First-principles data

Crystal & Case & Method & Remark & Result \\
\hline
indium monophosphide (InP) & Se$_{P}$–V$_{P}$ center & HSE06 & the host may rearrange around Se_P–v_P(0) & total spin moment for q = 0 0 Bohr magnetons \\
gallium monoarsenide (GaAs) & S$_{As}$–Si$_{Ga}$ center & HSE06 & - & total spin moment for q = +2 0 Bohr magnetons; total spin moment for q = +1 1 Bohr magnetons; total spin moment for q = 0 0 Bohr magnetons \\